{"compound": "TiCoNiZn", "space_group": "F-43m", "system": "neutral Zn vacancy, 32-atom cell", "method": "LDA", "near-Fermi-level density of states (DOS, window half-width ≈ 0.4 eV) [states/eV per atom]": 0.741}
{"compound": "Sc4Ru2NiGa", "space_group": "R-3m", "system": "Pb substituting for Ga, 1 in 4", "method": "PBEsol", "near-Fermi-level density of states (DOS, window half-width ≈ 0.4 eV) [states/eV per atom]": 0.560}